Computed values

r2SCAN meta-GGA predicts that KAg2SbSe3S (space group Cm) (remark: doubtful: it relaxed to a cell whose proportions differ from the given one's by over 8%) has a hole mass (harmonic mean over directions) of 0.579 m_e.

HSE06 hybrid DFT predicts that monoclinic CdAg₂SiSeTe₃ (space group Cm, monoclinic) ((100) plane strained biaxially by -1.2%) (remark: without LO-TO splitting) has a top optical phonon of 391 cm-1.

optPBE-vdW gives ZrAuAgZn (space group Imm2) a volume of 18 Å³/atom.

HSE06 hybrid DFT predicts that tetragonal Ag₂SrS₂ (space group I4₁/amd, tetragonal) (uniaxial strain ε = -2% along [110]) has a lattice constant a of 6.124 Å, a lattice constant c of 12.85 Å, a density of 5.066 g/cm³, a mean distance to the nearest neighbour of 2.508 Å, a shortest distance from S to its first shell of neighbours of 2.389 Å and a longest distance from S to its first shell of neighbours of 2.389 Å.